Calculated properties

* Pu4As3P [Pm-3m]: TM volume 24 A^3/atom